First-principles data

Formula, Space group, Method, Result
Zr₅Ga₂Sn₂, Cmce, DFT-r2SCAN, interband imaginary permittivity ε″ at 0.5 eV 53; interband imaginary permittivity ε″ at 0.75 eV 29; interband imaginary permittivity ε″ at 1 eV 30; interband imaginary permittivity ε″ at 1.25 eV 26; interband imaginary permittivity ε″ at 1.5 eV 21; interband imaginary permittivity ε″ at 2 eV 16
BaMg₂Zn, R3m, DFT-r2SCAN, interband imaginary permittivity ε″ at 3 eV 7.7; interband imaginary permittivity ε″ at 5 eV 2.7
Ti₆InGa, P6̄m2, DFT-r2SCAN, interband imaginary permittivity ε″ at 3 eV 15; interband imaginary permittivity ε″ at 5 eV 6.9
Ba₂AlGe₃, Fmmm, DFT-r2SCAN, interband imaginary permittivity ε″ at 3 eV 10; interband imaginary permittivity ε″ at 5 eV 6.6
BaGaSn, P3m1, DFT-r2SCAN, interband imaginary permittivity ε″ at 0.5 eV 4.0; interband imaginary permittivity ε″ at 0.75 eV 7.5; interband imaginary permittivity ε″ at 1 eV 8.1; interband imaginary permittivity ε″ at 1.25 eV 8.3; interband imaginary permittivity ε″ at 1.5 eV 15; interband imaginary permittivity ε″ at 2 eV 17
CuGeTe₄, C2/m, r2SCAN+rVV10, interband imaginary permittivity ε″ at 0.5 eV 110; interband imaginary permittivity ε″ at 0.75 eV 88; interband imaginary permittivity ε″ at 1 eV 56; interband imaginary permittivity ε″ at 1.25 eV 39; interband imaginary permittivity ε″ at 1.5 eV 29; interband imaginary permittivity ε″ at 2 eV 11
La₃Ag₅Zn₆, Immm, DFT-r2SCAN, interband imaginary permittivity ε″ at 3 eV 7.0; interband imaginary permittivity ε″ at 5 eV 6.6
YZr₂Cu₄Ge₄, Immm, DFT-r2SCAN, interband imaginary permittivity ε″ at 3 eV 18; interband imaginary permittivity ε″ at 5 eV 11
Mg₃Pd₄Al₇, C2/m, DFT-r2SCAN, interband imaginary permittivity ε″ at 3 eV 10; interband imaginary permittivity ε″ at 5 eV 4.6
Ca₂Zn₂GeSi, P6̄m2, DFT-r2SCAN, interband imaginary permittivity ε″ at 0.5 eV 1.7; interband imaginary permittivity ε″ at 0.75 eV 0.07; interband imaginary permittivity ε″ at 1 eV 0.07; interband imaginary permittivity ε″ at 1.25 eV 22; interband imaginary permittivity ε″ at 1.5 eV 27; interband imaginary permittivity ε″ at 2 eV 27
Ba2PtAg, P21/m, DFT-r2SCAN, interband imaginary permittivity ε″ at 0.5 eV 18; interband imaginary permittivity ε″ at 0.75 eV 10; interband imaginary permittivity ε″ at 1 eV 11; interband imaginary permittivity ε″ at 1.25 eV 12; interband imaginary permittivity ε″ at 1.5 eV 15; interband imaginary permittivity ε″ at 2 eV 11
Mg₃Au₂, P3̄m1, DFT-r2SCAN, interband imaginary permittivity ε″ at 0.5 eV 27; interband imaginary permittivity ε″ at 0.75 eV 19; interband imaginary permittivity ε″ at 1 eV 13; interband imaginary permittivity ε″ at 1.25 eV 25; interband imaginary permittivity ε″ at 1.5 eV 14; interband imaginary permittivity ε″ at 2 eV 23
Ni₂CuIn, Pmmn, DFT-r2SCAN, interband imaginary permittivity ε″ at 3 eV 9.7; interband imaginary permittivity ε″ at 5 eV 7.8
ZrNi₄Ag, F4̄3m, DFT-r2SCAN, interband imaginary permittivity ε″ at 3 eV 14; interband imaginary permittivity ε″ at 5 eV 8.3
CaPd₂Sn, P6₃/mmc, DFT-r2SCAN, interband imaginary permittivity ε″ at 3 eV 6.0; interband imaginary permittivity ε″ at 5 eV 6.8
GeP, P3̄m1, r2SCAN+rVV10, interband imaginary permittivity ε″ at 3 eV 6.4; interband imaginary permittivity ε″ at 5 eV 20
Fe₆Co₂N, I4/mmm, DFT-r2SCAN, interband imaginary permittivity ε″ at 3 eV 16; interband imaginary permittivity ε″ at 5 eV 5.9
Sc₄NiIr₂Zn, R3̄m, DFT-r2SCAN, interband imaginary permittivity ε″ at 3 eV 8.7; interband imaginary permittivity ε″ at 5 eV 11
YPt3Zn2, P63/mmc, DFT-r2SCAN, interband imaginary permittivity ε″ at 0.5 eV 79; interband imaginary permittivity ε″ at 0.75 eV 54; interband imaginary permittivity ε″ at 1 eV 43; interband imaginary permittivity ε″ at 1.25 eV 27; interband imaginary permittivity ε″ at 1.5 eV 19; interband imaginary permittivity ε″ at 2 eV 10
SrPd₂As, Pnma, DFT-r2SCAN, interband imaginary permittivity ε″ at 3 eV 12; interband imaginary permittivity ε″ at 5 eV 5.7
Ca₂InBi₂, P6₃/mmc, r2SCAN+rVV10, interband imaginary permittivity ε″ at 0.5 eV 11; interband imaginary permittivity ε″ at 0.75 eV 19; interband imaginary permittivity ε″ at 1 eV 19; interband imaginary permittivity ε″ at 1.25 eV 17; interband imaginary permittivity ε″ at 1.5 eV 21; interband imaginary permittivity ε″ at 2 eV 15
Sr₂PdGa₃, Pmm2, DFT-r2SCAN, interband imaginary permittivity ε″ at 0.5 eV 51; interband imaginary permittivity ε″ at 0.75 eV 39; interband imaginary permittivity ε″ at 1 eV 27; interband imaginary permittivity ε″ at 1.25 eV 25; interband imaginary permittivity ε″ at 1.5 eV 11; interband imaginary permittivity ε″ at 2 eV 13
Ti₃PtC, Cmcm, DFT-r2SCAN, interband imaginary permittivity ε″ at 3 eV 14; interband imaginary permittivity ε″ at 5 eV 9.9
La₂Mg₄NiIr, Amm2, DFT-r2SCAN, interband imaginary permittivity ε″ at 0.5 eV 62; interband imaginary permittivity ε″ at 0.75 eV 43; interband imaginary permittivity ε″ at 1 eV 25; interband imaginary permittivity ε″ at 1.25 eV 27; interband imaginary permittivity ε″ at 1.5 eV 23; interband imaginary permittivity ε″ at 2 eV 21